Calculated properties

| Formula | System | Theory | Remark | Result |
|---|---|---|---|---|
| the gas-phase dissociation RhCp(CO)(py) → RhCp(CO) + pyridine | py: pyridine | PBE0-D3(BJ)//ωB97X-D3(BJ) | not checked against measurements; a ground state's spin is unsure | energy required to break the bond at T = 0 K 1.51 eV |
| phosphosilicate glass (P/Si molar ratio 0.125, simulated as Si₃₂P₄O₇₄) | reaction P=O + NH3 → P(NH2)-OH of one molecule with one P=O bond, at one 1.46 Å bond picked as typical, with the attacked P bonded to O at 1.46, O at 1.55, O at 1.57 and O at 1.57 Å, and the double bond's O to 1 P, with the molecule beside it, before it reacts | r²SCAN+rVV10 | the glass is a bond-switching model; other bonds change too | net charge on the attacked P by Bader partitioning 3.78 e; Bader charge on the O atom of the double bond -1.49 e; AIM charge on the nitrogen atom from the reactant molecule -1.32 e; Bader charge on the transferred H atom 0.46 e |